Formula & Case & Method & Remark & Result \\
\hline
elementary step AlH(hfac)* → hfac* + AlH* over Ir(111) & hfac: hexafluoroacetylacetonate & r2SCAN+rVV10//rev-vdW-DF2 & the same calculation in rev-vdW-DF2 missed its lab check; a bond is so stretched that an adsorbate may be little more than its pieces & activation barrier from the adsorbed reactant 1.74 eV \\
dissociation of adsorbed CH$_{2}$OH into adsorbed CHOH and H on Mo/N-terminated β-Mo$_{2}$N(001) & - & optB88-vdW//rev-vdW-DF2 & the same calculation in rev-vdW-DF2 missed its lab check; the program warned about an electronic state & activation barrier from the adsorbed reactant 0.77 eV \\
Mo(C$_{2}$H$_{5}$)F$_{3}$(ads) → MoF$_{3}$(ads) + C$_{2}$H$_{5}$(ads) on Mo(110) & - & r2SCAN+rVV10//rev-vdW-DF2 & the same calculation in rev-vdW-DF2 missed its lab check & activation barrier from the adsorbed reactant 0.59 eV \\
detachment of the C(CH$_{2}$CH$_{2}$)CHCHCHCHCH ring from Ru(cyclo[C(CH$_{2}$CH$_{2}$)CHCHCHCHCH])* on Ru(10-15), with both the ring and Ru remaining adsorbed & - & RPBE//rev-vdW-DF2 & the barrier may be too low, as DFT didn't follow the whole path & activation barrier from the adsorbed reactant 1.35 eV \\
elementary step SiH$_{3}$CH$_{3}$* → CH$_{3}$* + SiH$_{3}$* on Si-terminated PtSi(011) (b < a < c setting) & - & optB88-vdW//rev-vdW-DF2 & the same calculation in rev-vdW-DF2 missed its lab check & activation barrier from the adsorbed reactant 1.33 eV; energy of the transition state relative to the gas-phase reactant 0.95 eV \\
AlI$_{4}$* dissociation to AlI$_{3}$* + I* on the (110) face of the γ phase of TiAl, Al-terminated & - & optB88-vdW//rev-vdW-DF2 & the same calculation in rev-vdW-DF2 missed its lab check; a reactant or product has no intact minimum & activation barrier from the adsorbed reactant 0.01 eV \\
*SiBrCl$_{3}$ → *SiBrCl$_{2}$ + *Cl on t-WSi$_{2}$(112) (tetragonal phase, Si-terminated) & - & optB88-vdW//rev-vdW-DF2 & the same calculation in rev-vdW-DF2 missed its lab check; a lower path, on which other bonds change too, may exist & activation barrier from the adsorbed reactant 0.73 eV; energy of the transition state relative to the gas-phase reactant 0.17 eV \\
SiBr$_{2}$Cl(ads) → SiBrCl(ads) + Br(ads) on hexagonal MoSi$_{2}$(10-11) (Si termination) & - & r2SCAN+rVV10//rev-vdW-DF2 & the same calculation in rev-vdW-DF2 missed its lab check; the surface itself rearranges & activation barrier from the adsorbed reactant 0.18 eV \\
CH$_{3}$CHCH$_{3}$* dissociation into CH$_{3}$CCH$_{3}$* and H* on the Si-terminated C49-TiSi$_{2}$(021) surface (a < c < b) & - & rev-vdW-DF2 & this method missed its lab check; the saddle has no imaginary mode on a rigid slab & activation barrier from the adsorbed reactant 1.04 eV \\
CCHCHC(C)O* → CCHCHCC* + O* on Rh(211) & - & rev-vdW-DF2 & this method missed its lab check & activation barrier from the adsorbed reactant 1.45 eV \\
CH$_{3}$N* → CH$_{3}$* + N* on Ni(111) & - & rev-vdW-DF2 & this method missed its lab check & activation barrier from the adsorbed reactant 1.65 eV \\
TaF$_{3}$* → TaF$_{2}$* + F* on the N-terminated ε-TaN(10-11) surface & - & r2SCAN+rVV10//rev-vdW-DF2 & the same calculation in rev-vdW-DF2 missed its lab check & activation barrier from the adsorbed reactant 0.43 eV; energy of the transition state relative to the gas-phase reactant -4.96 eV \\
CH$_{3}$NC(CH$_{3}$)N* → CH$_{3}$NC(CH$_{2}$)N* + H* on the Al-terminated RuAl(100) surface & - & optB88-vdW//rev-vdW-DF2 & the same calculation in rev-vdW-DF2 missed its lab check; the program warned about an electronic state & activation barrier from the adsorbed reactant 1.34 eV \\
the reaction AlH2(hfac)* → AlH2* + hfac* on Al-terminated θ-CuAl2(001) & hfac: hexafluoroacetylacetonate & rev-vdW-DF2 & this method missed its lab check; DFT didn't follow the whole path & activation barrier from the adsorbed reactant 0.88 eV; energy of the transition state relative to the gas-phase reactant -1.85 eV \\
elementary step Al(CH$_{3}$CH(CH$_{2}$)CH$_{3}$)Cl* → CH$_{3}$CH(CH$_{2}$)CH$_{3}$* + AlCl* over Al$_{3}$Sc(111) (Al/Sc-terminated) & - & RPBE//rev-vdW-DF2 & - & activation barrier from the adsorbed reactant 1.19 eV \\
CCCC_ad → 2 C2_ad on Al/Ir-terminated IrAl(110) & - & RPBE//rev-vdW-DF2 & - & activation barrier from the adsorbed reactant 1.43 eV \\
SiCl$_{4}$* → SiCl$_{3}$* + Cl* on W(110) & - & optB88-vdW//rev-vdW-DF2 & the same calculation in rev-vdW-DF2 missed its lab check; the saddle is mainly another motion than the bond's breaking & activation barrier from the adsorbed reactant 0.11 eV; energy of the transition state relative to the gas-phase reactant -0.51 eV \\
reaction tmeda* → CH3N(CH3)CH2CHN(CH3)CH3* + H* on Al/Ni-terminated NiAl(110) & tmeda: tetramethylethylenediamine & r2SCAN+rVV10//rev-vdW-DF2 & the same calculation in rev-vdW-DF2 missed its lab check & activation barrier from the adsorbed reactant 1.14 eV; energy of the transition state relative to the gas-phase reactant -0.43 eV \\
the reaction CH2N* → HCN* + H* on Ni/Si-terminated NiSi(010) (axes b < a < c) & - & r2SCAN+rVV10//rev-vdW-DF2 & the same calculation in rev-vdW-DF2 missed its lab check & activation barrier from the adsorbed reactant 1.07 eV \\
SiH$_{2}$F$_{2}$* → SiH$_{2}$F* + F* on the Si-terminated CoSi$_{2}$(111) surface & - & r2SCAN+rVV10//rev-vdW-DF2 & the same calculation in rev-vdW-DF2 missed its lab check & activation barrier from the adsorbed reactant 0.85 eV; energy of the transition state relative to the gas-phase reactant 0.62 eV \\
dissociation of adsorbed CH$_{3}$CHCH$_{2}$ into adsorbed CH$_{3}$CHCH and H on the Al/Rh-terminated RhAl(110) surface & - & r2SCAN+rVV10//rev-vdW-DF2 & the same calculation in rev-vdW-DF2 missed its lab check & activation barrier from the adsorbed reactant 0.59 eV; energy of the transition state relative to the gas-phase reactant -0.60 eV \\
scission of surface-bound CH$_{2}$C(C)NC into surface-bound CH$_{2}$CC and CN on the Co/Si termination of CoSi(100) & - & optB88-vdW//rev-vdW-DF2 & the same calculation in rev-vdW-DF2 missed its lab check & activation barrier from the adsorbed reactant 0.95 eV \\
CH$_{3}$N(CH)CHCN(CH$_{2}$)CH$_{3}$* → CH$_{3}$N(C)CHCN(CH$_{2}$)CH$_{3}$* + H* on Co(0001) & - & optB88-vdW//rev-vdW-DF2 & the same calculation in rev-vdW-DF2 missed its lab check & activation barrier from the adsorbed reactant 0.60 eV \\
scission of CHNH$_{2}$* into CHNH* and H* on the (100) face of the δ phase of Ni$_{2}$Si terminated by Ni (axes b < a < c) & - & r2SCAN+rVV10//rev-vdW-DF2 & the same calculation in rev-vdW-DF2 missed its lab check & activation barrier from the adsorbed reactant 0.89 eV \\